| compound | symmetry | method | result |
|---|---|---|---|
| Mg<sub>2</sub>Y<sub>2</sub>MnS<sub>6</sub> | C2/m, No. 12 | TASK | net moment 0.45 μB/atom |
| orthorhombic HMnOCl | No. 36 | DFT-PBEsol | volume 12.9 Å³/atom |